At the PET-OMat-S+D3(BJ) (machine-learned potential) level, ZrSnS₂Se₂ (P3m1, trigonal) shows a ΔHf of -1.0 eV atom⁻¹.
At the DFT-PBE level, ordered Sn₁.₅Ge₀.₅C (I4̄m2, tetragonal) (remark: doubtful: it includes the strain energy of another functional's geometry) shows a ΔHf of 0.6 eV atom⁻¹.
According to DFT-PBE, Hf₂TcFe₃ (P6₃/mmc, hexagonal) has a ΔHf of -0.3 eV atom⁻¹.
At the DFT-PBE level, Ti2HgN2 (P4mm) shows a ΔHf of -0.8 eV atom⁻¹.
According to DFT-r2SCAN, BaAgTeF (P4/nmm, tetragonal) (remark: doubtful: it includes the strain energy of another functional's geometry) has a ΔHf of -2.2 eV atom⁻¹.
At the rev-vdW-DF2 level, Sn2GeSi (Pm) shows a ΔHf of 0.1 eV atom⁻¹.
At the LAK level, TaMoCSi (R3m, rhombohedral) (remark: doubtful: it includes the strain energy of another functional's geometry) shows a ΔHf of -0.1 eV atom⁻¹.
According to DFT-PBE, InGa₃Al₄N₈ (Pm, monoclinic) (remark: doubtful: it includes the strain energy of another functional's geometry) has a ΔHf of -0.9 eV atom⁻¹.